Calculated properties

| Crystal | Space group | System | Method | Remark | Highest Γ-point phonon frequency [cm-1] |
|---|---|---|---|---|---|
| MgNiTh2N4 | Pmm2 | shear strain of +3% between the [001] and [100] directions | PET-MAD-S 1.6 (machine-learned potential) | without LO-TO splitting | 603 |
| In5P2As2Sb | R3m | - | GGA-PBEsol | without LO-TO splitting | 311 |